{"compound": "Si: silicon with 1 Pt and 1 H added, structure 167aac", "method": "PBEsol", "energy from the start [eV]": -0.49}
{"compound": "antifluorite Li2Se", "space_group": "Fm-3m", "system": "(111) surface", "method": "r²SCAN+rVV10", "surface energy [J/m²]": 0.42}
{"compound": "crystal of WSe2 grown under hydrogen at 10^0 bar, anion share 0.35 and a temperature of 1100 °C, with niobium doping of 10^20.7 per cm³", "method": "HSE06 defect energies with mass action", "log10 of the holes per cm³": 20.69, "log10 of the solubility per cm³": 21.05, "supersaturation [eV]": -0.232}
{"compound": "lutetium oxide fluoride", "space_group": "F-43m, cubic", "method": "HSE06", "formation energy [eV per atom]": -3.89}